Computed values

WC gives K4In3GaS8 (space group P1) (remark: doubtful: it includes the strain energy of another functional's geometry) a mixing energy relative to KInS2 and KGaS2 in the Pna21 structure of 2.041 meV atom⁻¹.